Computed values

When the $\mathrm{Y_{Hf}}$–$\mathrm{Ti_{Hf}}$ center in monoclinic HfO$_2$ is calculated with hybrid DFT (HSE06) (remark: the host may rearrange around Ti_Hf–Y_Hf(+1)), the (+1/0) charge transition level above the VBM is 0.25 eV and the donor ionization energy (+1/0) is 5.43 eV.

We ran r2SCAN with HSE06 band edges on the $\mathrm{N_{O}}$ defect in BaMoO$_6$Se (No. 14) (site 4e at 0.06 0.02 0.23) (remark: further charges may be stable) and found that its (+3/+1) charge transition level above the VBM is 1.09 eV, its (+3/+1) charge transition level below the CBM is 3.33 eV, its (+1/0) charge transition level above the VBM is 1.97 eV, its donor ionization energy (+1/0) is 2.46 eV, its acceptor ionization energy (0/-1) is 1.97 eV and its (0/-1) charge transition level below the CBM is 2.46 eV.

When the $\mathrm{O_{i}}$ defect in Zn$_4$O$_9$As$_2$ (No. 14) is calculated with hybrid DFT (HSE06), the (+1/0) charge transition level above the VBM is 1.03 eV, the donor ionization energy (+1/0) is 2.77 eV, the (0/-2) charge transition level above the VBM is 2.23 eV and the (0/-2) charge transition level below the CBM is 1.57 eV.

When Ge on B's site in CaSi(BO3)2 (R-3) is calculated with hybrid DFT (HSE06), the (+1/-1) charge transition level above the VBM is 5.07 eV and the (+1/-1) charge transition level below the CBM is 2.78 eV.

We ran hybrid DFT (HSE06) on the $\mathrm{Sn_{Cd}}$ defect in SnCdF$_6$ (No. 148) (remark: further charges may be stable) and found that its (+2/0) charge transition level above the VBM is 4.08 eV and its (+2/0) charge transition level below the CBM is 2.18 eV.

We ran hybrid DFT (HSE06) on the $\mathrm{Zr_{La}}$ defect in Zn$_2$La$_2$O$_5$ (No. 62) and found that its (+1/-1) charge transition level above the VBM is 2.88 eV and its (+1/-1) charge transition level below the CBM is 0.52 eV.

When the $\mathrm{H_{i}}$ defect in KRbS (No. 62) is calculated with DD-RSH-CAM, the (+1/-1) charge transition level above the VBM is 3.32 eV and the (+1/-1) charge transition level below the CBM is 1.41 eV.

We ran r2SCAN with HSE06 band edges on the $\mathrm{C_{P}}$ defect in pseudocubic Si$_3$P$_4$ (No. 215) and found that its acceptor ionization energy (0/-1) is 0.61 eV and its (0/-1) charge transition level below the CBM is 0.41 eV.

When the $\mathrm{Cl_{O}}$ defect in pyrochlore Pt$_2$Bi$_2$O$_7$ (site 48f at 0.42 0.12 0.12) is calculated with DD-RSH-CAM (remark: further charges may be stable), the (+1/0) charge transition level above the VBM is 1.82 eV and the donor ionization energy (+1/0) is 0.63 eV.

We ran hybrid DFT (HSE06) on the $\mathrm{Al_{Mg}}$ defect in MgSO$_4$ (No. 63) (remark: further charges may be stable) and found that its (+1/0) charge transition level above the VBM is 6.34 eV and its donor ionization energy (+1/0) is 1.44 eV.

When the $\mathrm{Cl_{S}}$ defect in NdKS$_2$ (No. 166) is calculated with hybrid DFT (HSE06) (remark: 4f levels left out), the (+1/0) charge transition level above the VBM is 3.07 eV and the donor ionization energy (+1/0) is 0.06 eV.

We ran r2SCAN with HSE06 band edges on the $\mathrm{V_{O}}$ defect in TiGeO$_4$ (No. 65) (site 4h at 0.2 0 0.5) (remark: further charges may be stable) and found that its (+2/+1) charge transition level above the VBM is 2.70 eV, its (+2/+1) charge transition level below the CBM is 0.20 eV, its (+1/0) charge transition level above the VBM is 2.79 eV and its donor ionization energy (+1/0) is 0.10 eV.

We ran r2SCAN with HSE06 band edges on the $\mathrm{Ni_{Mg}}$ defect in ordered Mg$_{0.75}$Hg$_{0.25}$O (No. 65) (site 2a at 0 0 0) and found that its (+2/+1) charge transition level above the VBM is 0.97 eV, its (+2/+1) charge transition level below the CBM is 1.18 eV, its (+1/0) charge transition level above the VBM is 1.27 eV and its donor ionization energy (+1/0) is 0.87 eV.

When Si on Al's site in In3AlP4 (P-43m) is calculated with hybrid DFT (HSE06), the (+1/0) charge transition level above the VBM is 1.99 eV and the donor ionization energy (+1/0) is 0.02 eV.

We ran r2SCAN with HSE06 band edges on the $\mathrm{S_{i}}$ defect in ordered Mg$_{0.5}$Hg$_{0.5}$S (No. 156) (remark: further charges may be stable) and found that its (+2/0) charge transition level above the VBM is 0.49 eV and its (+2/0) charge transition level below the CBM is 1.24 eV.

When the $\mathrm{H_{i}}$ defect in barite (BaSO$_4$) is calculated with r2SCAN with HSE06 band edges, the (+1/-1) charge transition level above the VBM is 4.21 eV and the (+1/-1) charge transition level below the CBM is 3.91 eV.

We ran r2SCAN+rVV10 with HSE06 band edges on the $\mathrm{In_{Cd}}$ defect in ordered CdSnSb$_{0.5}$P$_{1.5}$ (No. 5) and found that its (+1/0) charge transition level above the VBM is 0.80 eV and its donor ionization energy (+1/0) is 0.01 eV.

We ran r2SCAN with HSE06 band edges on the $\mathrm{Sr_{i}}$ defect in perovskite HfSrS$_3$ (No. 62) (remark: further charges may be stable) and found that its (+2/+1) charge transition level above the VBM is 2.31 eV, its (+2/+1) charge transition level below the CBM is 0.02 eV, its (+1/0) charge transition level above the VBM is 2.32 eV and its donor ionization energy (+1/0) is 0.00 eV.

We ran r2SCAN+rVV10 with HSE06 band edges on Ca vacancy in Ca4As3 (Pbam) (site 8i at 0.09 0.74 0.27) (remark: further charges may be stable) and found that its (+2/0) charge transition level above the VBM is 0.09 eV, its (+2/0) charge transition level below the CBM is 1.04 eV, its (0/-2) charge transition level above the VBM is 0.51 eV and its (0/-2) charge transition level below the CBM is 0.61 eV.

We ran hybrid DFT (HSE06) on the $\mathrm{V_{Ba}}$ defect in MgBaTe$_2$ (No. 62) (remark: further charges may be stable) and found that its (+2/0) charge transition level above the VBM is 0.36 eV, its (+2/0) charge transition level below the CBM is 1.59 eV, its (0/-2) charge transition level above the VBM is 0.67 eV and its (0/-2) charge transition level below the CBM is 1.28 eV.

When the $\mathrm{V_{O}}$ defect in W$_2$Ag$_3$Na$_3$O$_6$F$_6$ (No. 148) is calculated with hybrid DFT (HSE06), the (+2/0) charge transition level above the VBM is 1.40 eV, the (+2/0) charge transition level below the CBM is 2.62 eV, the acceptor ionization energy (0/-1) is 2.70 eV and the (0/-1) charge transition level below the CBM is 1.32 eV.

When the $\mathrm{As_{In}}$ defect in ordered In$_{0.125}$Ga$_{0.875}$As (No. 216) is calculated with DD-RSH-CAM (remark: further charges may be stable), the (+2/+1) charge transition level above the VBM is 0.62 eV and the (+2/+1) charge transition level below the CBM is 0.58 eV.

We ran r2SCAN with HSE06 band edges on the $\mathrm{Hf_{Sc}}$ defect in Sc$_2$Se$_3$O$_9$ (No. 176) and found that its (+1/-1) charge transition level above the VBM is 4.02 eV and its (+1/-1) charge transition level below the CBM is 1.69 eV.

We ran hybrid DFT (HSE06) on La on Ca's site in Ca3N2 (R-3c) (remark: further charges may be stable) and found that its (+1/0) charge transition level above the VBM is 1.70 eV and its donor ionization energy (+1/0) is 0.02 eV.

When interstitial H in WMoTe2Se2 (P-6m2) is calculated with hybrid DFT (HSE06), the (+1/0) charge transition level above the VBM is 1.02 eV and the donor ionization energy (+1/0) is 0.03 eV.

We ran hybrid DFT (HSE06) on the $\mathrm{O_{F}}$ defect in HoNaRb$_2$F$_6$ (No. 87) (site 4e at 0 0 0.26) (remark: 4f levels left out) and found that its (+2/+1) charge transition level above the VBM is 0.70 eV, its (+2/+1) charge transition level below the CBM is 8.19 eV, its (+1/0) charge transition level above the VBM is 2.01 eV, its donor ionization energy (+1/0) is 6.88 eV, its acceptor ionization energy (0/-1) is 4.80 eV and its (0/-1) charge transition level below the CBM is 4.09 eV.

When the $\mathrm{Sr_{K}}$ defect in cubic K$_3$Sb (site 8c at 0.25 0.25 0.25) is calculated with r2SCAN+rVV10 with HSE06 band edges, the (+1/0) charge transition level above the VBM is 1.46 eV and the donor ionization energy (+1/0) is 0.01 eV.

When the $\mathrm{Li_{Zn}}$ defect in ZnLaSbO (No. 129) is calculated with hybrid DFT (HSE06), the acceptor ionization energy (0/-1) is 0.01 eV and the (0/-1) charge transition level below the CBM is 0.57 eV.

We ran DFT (r2SCAN) on Mg on B's site next to a vacancy of B in BN (F-43m) (remark: Mg_B–v_B(+1) can rearrange into a lower defect; the host may rearrange around Mg_B–v_B(+1); Mg_B–v_B(0) can rearrange into a lower defect; Mg_B–v_B can rearrange into a lower defect) and found that its (+1/0) charge transition level above the VBM is -0.04 eV.

When the $\mathrm{F_{O}}$ defect in Ga$_5$Lu$_3$O$_{12}$ (No. 230) is calculated with hybrid DFT (HSE06) (remark: further charges may be stable), the (+1/0) charge transition level above the VBM is 5.18 eV and the donor ionization energy (+1/0) is 0.03 eV.

We ran hybrid DFT (HSE06) on the $\mathrm{Se_{i}}$ defect in ordered Hg$_{0.25}$Cd$_{0.75}$Se (No. 31) and found that its (+2/+1) charge transition level above the VBM is 0.36 eV, its (+2/+1) charge transition level below the CBM is 0.77 eV, its (+1/0) charge transition level above the VBM is 0.42 eV and its donor ionization energy (+1/0) is 0.72 eV.

When the $\mathrm{Be_{i}}$ defect in BeCd$_4$S$_5$ (No. 82) is calculated with r2SCAN with HSE06 band edges (remark: further charges may be stable), the (+2/+1) charge transition level above the VBM is 2.47 eV, the (+2/+1) charge transition level below the CBM is 0.13 eV, the (+1/0) charge transition level above the VBM is 2.56 eV and the donor ionization energy (+1/0) is 0.03 eV.